We ran r²SCAN on InPF6 [R-3m] and found that its bulk modulus is 18 GPa.
When CaMn2Cm2Ti2O12 [#1] is calculated with r2SCAN+U, the electrons per atom (filled shells, Mn 3d) is 4.8, the band centre from the valence band top (filled shells, Mn 3d) is -4.34 eV, the electrons per atom (filled shells, Cm 6d) is 1.1, the band centre from the valence band top (filled shells, Cm 6d) is -3.35 eV, the electrons per atom (filled shells, Cm 5f) is 7.1 and the band centre from the valence band top (filled shells, Cm 5f) is -0.92 eV.
When β-AgIO3 is calculated with r2SCAN+rVV10, the mean Bader charge (Ag) is 0.71 e, the mean Bader charge (I) is 2.64 e and the mean Bader charge (O) is -1.12 e.
When Pb3MgNb2O9 [Cm] is calculated with r²SCAN, the electron density of states mass is 2.6 m_e, the effective density of conduction states at 300 K is 1e+20 per cm³, the distance to the next conduction band is 0.48 eV, the hole mass is 0.75 m_e, the hole density of states mass is 1.3 m_e and the effective density of valence states at 300 K is 3.7e+19 per cm³.
We ran r²SCAN on Au6Ba2BiPt [#12] and found that its quadrupole coupling size (Bi) is 593 MHz and its highest NQR line (Bi) is 93.6 MHz.
We ran HSE on Cs2NaCu2Cl6 [C2/m] and found that its sizes of the largest moments within atomic spheres (Cu) is 0.35 μB.
We ran r2SCAN+rVV10 on Ag2NSr8 [#12] and found that its shear modulus is 8.5 GPa, its Young's modulus is 22.2 GPa, its Poisson ratio is 0.30, its density is 3.53 g/cm³, its hydrostatic bulk modulus is 18.5 GPa and its universal anisotropy index is 1.2.
We ran r2SCAN+rVV10 on BaCoGa [#129] and found that its plasma frequency is 2.04 eV, its rms Fermi velocity is 2.84 ×10⁵ m/s, its resistivity times mean free path is 35.7 ×10⁻¹⁶ Ω m², its lowest plasma frequency is 1.58 eV, its highest plasma frequency is 2.24 eV and its resistivity times mean free path along best axis is 31.2 ×10⁻¹⁶ Ω m².
When C6H12FeN8O8 [P-1] is calculated with r2SCAN+rVV10 shifted to the HSE06 gap, the refractive index at 589 nm (at 23° from a) is 1.53, the refractive index at 589 nm (at 24° from b) is 2.10 and the refractive index at 589 nm (at 51° from c) is 2.34.
We ran r²SCAN on Fe3Pd3Rh2 [#47] and found that its site moments (Rh) is 0.99 μB.
We ran r2SCAN shifted to the HSE06 gap on Ga5P3Se3 [Pmm2] and found that its refractive index at long wavelengths is 2.80, its electronic permittivity is 7.85, its refractive index at 589 nm is 3.06, its birefringence at long wavelengths is 0.041, its birefringence at 589 nm is 0.043 and its onset of direct absorption at 1 per μm is 2.34 eV.
When CoGa2Sc6 [#189] is calculated with r²SCAN, the nearest neighbours (Sc–Co) is 2.60 Å and the nearest neighbours (Sc–Ga) is 2.96 Å.
We ran r2SCAN+rVV10 on Ag2SrTe2 [#15] and found that its field gradient Vzz (Ag) is 11.5 ×10²¹ V/m², its field gradient's asymmetry (Ag) is 0.58, its field gradient Vzz (Sr) is -0.87 ×10²¹ V/m², its field gradient's asymmetry (Sr) is 0.19, its quadrupole coupling size (Sr) is 6.41 MHz and its highest NQR line (Sr) is 1.06 MHz.
We ran r2SCAN+U on FeO6PoSr [#5] and found that its volume is 14 Å³ per atom.
We ran r2SCAN+U on Mn3Cr3Nb2O16 [P1] and found that its elastic constant (C45) is -1.5 GPa, its elastic constant (C46) is 1.2 GPa and its elastic constant (C56) is 2.8 GPa.
We ran r²SCAN on Ca4Pd3 [#15] and found that its electrons per atom (filled shells, Pd 4d) is 9.7 and its band centre from the Fermi level (filled shells, Pd 4d) is -2.85 eV.